With PBEsol, we obtain for Al substituting for Ge in Fe5Ge3 (space group P63/mcm) (1 in 12) an energy of substitution of -0.17 eV.